DFT results

| Formula | System | Theory | Magnetization integrated over the atomic spheres of the OH at 5.77 fs [Bohr magnetons] | Magnetization integrated over the atomic spheres of the OH at 12.19 fs [Bohr magnetons] | Magnetization integrated over the atomic spheres of the OH at 19.66 fs [Bohr magnetons] | Magnetization integrated over the atomic spheres of the OH at 28.43 fs [Bohr magnetons] | Magnetization integrated over the atomic spheres of the OH at 38.65 fs [Bohr magnetons] | Magnetization integrated over the atomic spheres of the OH at 50.05 fs [Bohr magnetons] |
|---|---|---|---|---|---|---|---|---|
| hydroxylated m-HfO2(-111) (2.3 terminal + 2.3 bridging OH nm⁻²) | recoil ejection of OH from the surface, single trajectory, recoil energy 8.009 eV, whole OH group kicked along the outward surface normal, 2 O–Hf bonds to the surface, group's O atom 1.22 Å below the topmost atom, 1.31 nm² cell, 0 K | r²SCAN molecular dynamics | 0.00 | 0.00 | 0.00 | 0.00 | 0.36 | 0.44 |